DFT results

Crystal	Case	Functional	Remark	Quadrupole coupling C_Q of ¹⁷O [MHz]
InGaZnO4 (amorphous, quench rate = 270 K/ps)	O atom (bonded to 2 In, 1 Ga and 1 Zn; 2.75 Å from the defect) at interstitial H (charge -1; as H on metal; nearest metals Zn at 1.6 Å, Ga at 2.4 Å, Ga at 2.6 Å, Zn at 3.3 Å and Zn at 3.4 Å)	LAK on r²SCAN geometries	such values missed their lab check; a learned potential made the glass; usually not the lowest form at this charge; includes a lasting rearrangement of the glass	-1.32